DFT results

Compound & Space group & Case & Functional & Remark & ΔH$_f$ [eV atom⁻¹] & observed \\
\hline
monoclinic Ir$_4$Pt$_2$NiPdSi$_8$ & Cm, no. 8 & - & DFT-PBE & doubtful: it includes the strain energy of another functional's geometry & -0.65 & - \\
Ir6YLuC4 & P6/mmm, hexagonal & - & SevenNet-l3i5 (machine-learned potential) & - & 0.11 & - \\
monoclinic Pd$_2$Se$_3$S & P2$_1$, no. 4 & - & RPBE & doubtful: it includes the strain energy of another functional's geometry & -0.18 & - \\
Mo$_4$SeS$_5$Te$_2$ & - & freestanding sheet & DFT (LDA) & - & -0.79 & - \\
orthorhombic Pb$_2$HfZrO$_6$ & Imm2, no. 44 & - & DFT-PBEsol & - & -2.61 & - \\
rhombohedral Zn$_2$ScGa$_3$O$_8$ & R$\bar{3}$m, no. 166 & - & MACE-MPA-0+D3(BJ) (machine-learned potential) & - & -2.25 & - \\
trigonal Sn$_2$Si$_5$Ge & P3m1, no. 156 & - & DFT-PBE & - & 0.14 & - \\
Zr2TiSSe5 & Cm & - & PBE+D3(BJ) & - & -1.30 & - \\
MnP-type chromium monophosphide & - & - & DFT-PBE & doubtful: it includes the strain energy of another functional's geometry & -0.54 & formation enthalpy -106.7 kJ/mol (298 K, relative to red phosphorus) \\
hexagonal potassium phosphide & P6$_3$/mmc, no. 194 & - & DFT (LDA) & - & -0.29 & - \\
tetragonal Hf$_2$GeSiO$_8$ & I$\bar{4}$, no. 82 & - & DFT-PBEsol & - & -3.00 & - \\
monoclinic CoNi$_3$Ge$_2$Si$_2$ & Pm, no. 6 & - & DFT-PBE & - & -0.40 & - \\
monoclinic molybdenum diphosphide & C2/m, no. 12 & - & DFT-PBEsol & - & -0.62 & - \\
monoclinic Ti$_4$Ni$_4$GeSi$_3$ & Pm, no. 6 & - & DFT (LDA) & - & -0.86 & - \\
orthorhombic In$_2$NCl & Pmn2$_1$, no. 31 & - & SevenNet-l3i5+D3(BJ) (machine-learned potential) & doubtful: it relaxed to a cell whose proportions differ from the given one's by over 8% & -0.15 & - \\
tetragonal ReW$_2$MoO$_{12}$ & P4mm, no. 99 & - & DFT-PBE & - & -1.94 & - \\